Computed values

At the r2SCAN level, C14 Laves phase TbRe2 shows a ΔHf of -0.23 eV atom⁻¹. According to r2SCAN, Be7SiN6 [P4_2/nnm] has a ΔHf of -1.14 eV atom⁻¹. At the r2SCAN+rVV10 level, YAlB4 [Pbam] shows a ΔHf of -0.55 eV atom⁻¹. According to r2SCAN+rVV10, H3PO2 [C2] has a ΔHf of -1.03 eV atom⁻¹. In the lab, H3PO2 (phase not stated) shows a formation enthalpy of -604.6 kJ/mol (298 K). At the r2SCAN level, Cs2HfWB2O9 [P2_12_12_1] shows a ΔHf of -2.73 eV atom⁻¹. At the r2SCAN level, CaMgMn2O4 [Pmn21] shows a ΔHf of -2.42 eV atom⁻¹. At the r2SCAN level, the Mn-Cu-Sn compound MnCu4Sn [F-43m] shows a ΔHf of -0.04 eV atom⁻¹. At the r2SCAN+D4 level, LiSc(TeO3)2 [R3] shows a ΔHf of -2.00 eV atom⁻¹. According to r2SCAN+rVV10, AgPbF3 (silver lead fluoride) [Pnma] has a ΔHf of -1.93 eV atom⁻¹. According to HSE06, Ca3YGe2SbTeO14 [Pmna] has a ΔHf of -2.27 eV atom⁻¹. At the r2SCAN level, RuRh3Al4 [Im-3m] shows a ΔHf of -1.11 eV atom⁻¹. At the HSE06 level, CaTa2O4 (calcium tantalum oxide) [Cmm2] shows a ΔHf of -2.76 eV atom⁻¹. At the r2SCAN level, Ag2AuPSe4 [Pmn2_1] shows a ΔHf of -0.10 eV atom⁻¹. At the r2SCAN+rVV10 level, Ti3Nb3Sb2 [R32] shows a ΔHf of -0.42 eV atom⁻¹. According to r2SCAN, rutile-type magnesium dihydride has a ΔHf of -0.27 eV atom⁻¹. In experiments on MgH2 (P42/mnm), the formation enthalpy is -75.3 kJ/mol (rutile). According to r2SCAN+rVV10, ZnIn2GeN4 [I-42m] has a ΔHf of -0.23 eV atom⁻¹. At the r2SCAN level, Sc3SiS2 [Immm] shows a ΔHf of -1.70 eV atom⁻¹. At the r2SCAN+rVV10 level, BeGaAsTe [Pmn21] shows a ΔHf of -0.44 eV atom⁻¹. At the r2SCAN level, the Ti-Fe-Ru compound Ti3Fe2Ru [P-3m1] shows a ΔHf of -0.41 eV atom⁻¹. At the r2SCAN+U level, cobalt(II) pyrovanadate (Co2V2O7) [P2_1/c] shows a ΔHf of -2.01 eV atom⁻¹. At the r2SCAN level, Al3Si5As3 [R3m] shows a ΔHf of -0.30 eV atom⁻¹. At the r2SCAN+U level, WBO4 [I4_1/a] shows a ΔHf of -2.13 eV atom⁻¹. At the HSE06 level, Mg2HgCdS4 [I-42m] shows a ΔHf of -1.04 eV atom⁻¹. At the r2SCAN level, La2InF (lanthanum indium fluoride) [P4/nmm] shows a ΔHf of -1.71 eV atom⁻¹. According to r2SCAN, CaZn3O4 [Pmn21] has a ΔHf of -1.96 eV atom⁻¹. According to r2SCAN+rVV10, the Cd-Bi compound CdBi2 [P2_1/c] has a ΔHf of 0.07 eV atom⁻¹. At the r2SCAN level, Y2ZrN3 [C2/m] shows a ΔHf of -1.97 eV atom⁻¹. According to r2SCAN, lanthanum mononitride (LaN) [I4mm] has a ΔHf of -1.53 eV atom⁻¹. As measured, LaN (Fm-3m) has a formation enthalpy of -301.5 kJ/mol (298 K). At the r2SCAN level, IrSi3As3 [P1] shows a ΔHf of -0.23 eV atom⁻¹. According to r2SCAN, Ca2PO3N [Pnma] has a ΔHf of -2.65 eV atom⁻¹. At the r2SCAN+D4 level, ordered Sb2Te0.5S2.5 [Pmc2_1] shows a ΔHf of -0.26 eV atom⁻¹. According to r2SCAN, Y2HfN3 (yttrium hafnium nitride) [C2/m] has a ΔHf of -1.98 eV atom⁻¹.